{"compound": "monoclinic AgNaF2", "space_group": "#11", "method": "r2SCAN+D3(BJ)", "softest optical mode frequency at q = 0 (negative if unstable) [cm-1]": 66.03, "average ε∞": 2.893, "directionally averaged long-wavelength refractive index": 1.701}
{"compound": "monoclinic SnRaCl5F", "space_group": "#8", "method": "rev-vdW-DF2", "remark": "doubtful", "directionally averaged hole effective mass (harmonic mean) [m₀]": 1.859}
{"compound": "Zr8Se3S", "space_group": "Imm2", "method": "DFT (r2SCAN)", "V/N [Å^3/atom]": 22}
{"compound": "monoclinic Sr2Sb2O5", "space_group": "#12", "method": "DFT (r2SCAN)", "remark": "doubtful", "electron effective mass [m₀]": 1.46}